formula; space group; method; volumetric mass density [g/cm3]
LaTa2Fe3; No. 123; r²SCAN; 11.1
MgIn19; No. 123; r²SCAN; 7.07